* single Sn adatom at a close-packed step on the V(110) surface: RPBE (remark: the same calculation in r2SCAN+rVV10 missed its lab check on metal adatoms; the program warned about an electronic state) E_ads at the step foot (vs. free atom, negative = bound) -4.330 eV
* isolated In adatom at the A step of stepped Pd(111) (square microfacet): r2SCAN+rVV10 (remark: this method missed its lab check on metal adatoms; the slab's magnetism may be an artefact) E_ads at the step foot (vs. free atom, negative = bound) -4.769 eV